Simulation summary

Heusler LiNi2Ge (space group Fm-3m) by PET-OMat-S (machine-learned potential) => bulk modulus B0 131 GPa